Simulation summary

crystal & functional & remark & shortest bond from adsorbate I to surface Al [Å] & longest Al-I bond length within the adsorbate [Å] \\
\hline
AlI4 on the Al-terminated (110) surface of D0₂₃ ZrAl3 & rev-vdW-DF2 & some starts fell apart, so it may be short-lived & 2.88 & 2.62 \\